Simulation summary

Within WC, trisodium arsenide [Pm-3m, #221] is found to have a formation enthalpy of -0.26 eV atom⁻¹. Measurements on Na3As (P63/mmc) find a formation enthalpy of -217.7 kJ/mol. Within PBEsol, ordered CsLi₂As₀.₅Sb₀.₅ [Pmm2, #25] is found to have a formation enthalpy of -0.57 eV atom⁻¹. Ba₄ClFN₂ [R-3m, #166] was studied in PET-MAD-S 1.6 (machine-learned potential), where its volume equals 25.5 Å³ per atom. F₄MoN₂ [P-1, #2] (+0.8% uniaxial strain along [100]) was studied in r2SCAN+rVV10, where its longest center-to-vertex distance in the F coordination polyhedron equals 2.080 angstrom and its average strain perpendicular to the loading direction equals -0.195 %.